Calculated properties

Sc3SnC (space group Pm-3m) by AM05 -> ΔEf -0.84 eV atom⁻¹
orthorhombic Hf1 O8 Si1 Zr2 (space group Cmmm) by SevenNet-l3i5 (machine-learned potential) -> ΔEf -3.08 eV atom⁻¹
orthorhombic Ir1 O5 W1 (space group Amm2) by r2SCAN+D3(BJ)-ATM (remark: doubtful: it includes the strain energy of another functional's geometry) -> ΔEf -1.50 eV atom⁻¹
rhombohedral As7 Ga3 In4 (space group R3m), R3m order with 43% unlike pairs by r2SCAN (remark: doubtful: it includes the strain energy of another functional's geometry) -> ΔEf -0.38 eV atom⁻¹
rhombohedral Ir1 Li2 O6 Re1 (space group R3) by LDA (remark: doubtful: it includes the strain energy of another functional's geometry) -> ΔEf -1.94 eV atom⁻¹
orthorhombic Fe1 Li1 O4 S1 (space group Cmcm) by PBE+U -> ΔEf -1.63 eV atom⁻¹
trigonal Al2 Ge2 S5 (space group P-3m1) by LDA -> ΔEf -0.79 eV atom⁻¹
CoCu (space group P-3m1) by LDA (remark: doubtful: it includes the strain energy of another functional's geometry) -> ΔEf 0.12 eV atom⁻¹
rhombohedral Al1 Ga2 In1 O6 (space group R3) by PBEsol -> ΔEf -2.15 eV atom⁻¹
rhombohedral Hg1 Se4 Sn3 (space group R-3m) by LDA (remark: doubtful: it includes the strain energy of another functional's geometry) -> ΔEf -0.35 eV atom⁻¹
rhombohedral S4 Se1 Zn5 (space group R3m) by LDA (remark: doubtful: it includes the strain energy of another functional's geometry) -> ΔEf -0.88 eV atom⁻¹
tetragonal As2 Ga1 In6 P5 (space group I4mm) by LAK (remark: doubtful: it includes the strain energy of another functional's geometry) -> ΔEf -0.03 eV atom⁻¹
PdNi (space group R-3m), started as R-3m by r2SCAN (remark: doubtful: it includes the strain energy of another functional's geometry) -> ΔEf 0.05 eV atom⁻¹
monoclinic Ba2 O6 Ru1 Zr1 (space group C2/m) by MACE-MPA-0 (machine-learned potential) -> ΔEf -2.47 eV atom⁻¹
monoclinic Mo1 O9 S1 W1 (space group P2/m) by PBE -> ΔEf -1.27 eV atom⁻¹
Ca2BiNbO6 (space group Pmm2) by SevenNet-0 (machine-learned potential) -> ΔEf -2.35 eV atom⁻¹
orthorhombic B3 Cr2 W1 (space group Amm2) by PBEsol -> ΔEf -0.50 eV atom⁻¹
hexagonal boron nitride (BN) (space group P-6m2) by PBE (remark: doubtful: it includes the strain energy of another functional's geometry) -> ΔEf -1.27 eV atom⁻¹; vs measured: BN (hexagonal, P63/mmc): formation enthalpy -59.97 kcal/mol (298 K, fluorine combustion calorimetry)
rhombohedral Ca1 Se8 Ti4 (space group R-3m) by optB88-vdW (remark: doubtful: it includes the strain energy of another functional's geometry) -> ΔEf -1.32 eV atom⁻¹
monoclinic Nb4 Se1 Te7 (space group Pm) by optB88-vdW (remark: doubtful: it includes the strain energy of another functional's geometry) -> ΔEf -0.53 eV atom⁻¹
hexagonal Ni1 Pt1 Rh6 (space group P-6m2) by MACE-MPA-0 (machine-learned potential) -> ΔEf 0.04 eV atom⁻¹
tetragonal potassium hexafluorotantalate (KTaF6) (space group P42/mcm) by PBE (remark: doubtful: it includes the strain energy of another functional's geometry) -> ΔEf -3.26 eV atom⁻¹
tetragonal Cl6 Cs2 Pb1 Sn1 (space group P4/mmm) by PBEsol -> ΔEf -1.51 eV atom⁻¹
hexagonal Ca1 H2 In1 N1 (space group P-6m2) by rev-vdW-DF2 -> ΔEf 0.14 eV atom⁻¹
hexagonal C1 Ni6 Si2 (space group P-62m) by PET-OMat-S (machine-learned potential) -> ΔEf -0.28 eV atom⁻¹
trigonal C5 Mo2 Ta1 W2 (space group P3m1), P3m1 order with 7% unlike pairs by PET-MAD-S 1.6 (machine-learned potential) -> ΔEf -0.25 eV atom⁻¹
orthorhombic Ga1 Sn1 (space group Imm2) by PBE -> ΔEf 0.07 eV atom⁻¹
orthorhombic Au1 K2 P1 (space group Cmcm) by PBE+D3 -> ΔEf -0.45 eV atom⁻¹
monoclinic Ge2 O8 Si1 Sn1 (space group C2/c) by RPBE (remark: doubtful: it includes the strain energy of another functional's geometry) -> ΔEf -1.46 eV atom⁻¹
ScPb2BiO6 (space group Amm2) by LAK (remark: doubtful: it includes the strain energy of another functional's geometry) -> ΔEf -1.86 eV atom⁻¹
TaVCo (space group Amm2) by PBE -> ΔEf -0.22 eV atom⁻¹
monoclinic Ge2 Sb1 Sc1 Te5 (space group Cm) by PBEsol -> ΔEf -0.37 eV atom⁻¹